First-principles data

At the r2SCAN level, the (10-13) YRh2Si surface (P6_3/mmc) shows a surface energy of 1.79 J/m².

At the r2SCAN level, Mg2TaN3 (Cmc2_1) shows a bulk modulus of 130 GPa.